DFT results

According to r²SCAN+U, trigonal BaMnAsO<sub>6</sub> (P312) has an rms atomic displacement of barium per Cartesian direction at 0 K of 0.039 Å, an rms atomic displacement of manganese per Cartesian direction at 0 K of 0.039 Å, an rms atomic displacement of arsenic per Cartesian direction at 0 K of 0.037 Å and an rms atomic displacement of oxygen per Cartesian direction at 0 K of 0.058 Å.
According to DFT (r2SCAN), monoclinic SrAg<sub>2</sub>GeSe<sub>2</sub>S<sub>2</sub> (C2) has an rms atomic displacement of silver per Cartesian direction at 0 K of 0.054 Å, an rms atomic displacement of strontium per Cartesian direction at 0 K of 0.053 Å, an rms atomic displacement of germanium per Cartesian direction at 0 K of 0.042 Å, an rms atomic displacement of selenium per Cartesian direction at 0 K of 0.047 Å and an rms atomic displacement of sulfur per Cartesian direction at 0 K of 0.057 Å.
At the DFT (r2SCAN) level, Cu2CdSiSe2S2 (Fmm2) shows an rms atomic displacement of copper per Cartesian direction at 0 K of 0.054 Å, an rms atomic displacement of cadmium per Cartesian direction at 0 K of 0.046 Å, an rms atomic displacement of silicon per Cartesian direction at 0 K of 0.048 Å, an rms atomic displacement of selenium per Cartesian direction at 0 K of 0.042 Å and an rms atomic displacement of sulfur per Cartesian direction at 0 K of 0.051 Å.
At the r²SCAN+rVV10 level, TiP2Se6 (R3) shows an rms atomic displacement of titanium per Cartesian direction at 0 K of 0.046 Å, an rms atomic displacement of phosphorus per Cartesian direction at 0 K of 0.047 Å and an rms atomic displacement of selenium per Cartesian direction at 0 K of 0.046 Å.
At the r²SCAN+U level, PbNi(SeO3)2 (Cmc21) shows an rms atomic displacement of lead per Cartesian direction at 0 K of 0.038 Å, an rms atomic displacement of nickel per Cartesian direction at 0 K of 0.042 Å, an rms atomic displacement of selenium per Cartesian direction at 0 K of 0.039 Å and an rms atomic displacement of oxygen per Cartesian direction at 0 K of 0.063 Å.
According to DFT (r2SCAN), monoclinic Cu<sub>2</sub>SnS<sub>2</sub> (Pm) has an rms atomic displacement of copper per Cartesian direction at 0 K of 0.063 Å, an rms atomic displacement of tin per Cartesian direction at 0 K of 0.047 Å and an rms atomic displacement of sulfur per Cartesian direction at 0 K of 0.058 Å.
At the r²SCAN+rVV10 level, Cu2HgSnTe3Se (Cm) shows an rms atomic displacement of copper per Cartesian direction at 0 K of 0.054 Å, an rms atomic displacement of mercury per Cartesian direction at 0 K of 0.045 Å, an rms atomic displacement of tin per Cartesian direction at 0 K of 0.040 Å, an rms atomic displacement of tellurium per Cartesian direction at 0 K of 0.040 Å and an rms atomic displacement of selenium per Cartesian direction at 0 K of 0.045 Å.
According to r²SCAN+rVV10, orthorhombic ZnAl<sub>4</sub>S<sub>7</sub> (Pmn2<sub>1</sub>) has an rms atomic displacement of zinc per Cartesian direction at 0 K of 0.053 Å, an rms atomic displacement of aluminum per Cartesian direction at 0 K of 0.053 Å and an rms atomic displacement of sulfur per Cartesian direction at 0 K of 0.056 Å.